| Crystal | Symmetry | Theory | Formation enthalpy [eV per atom] |
|---|---|---|---|
| AlGaInP3 | C222_1 | SevenNet-l3i5 (machine-learned potential) | -0.42 |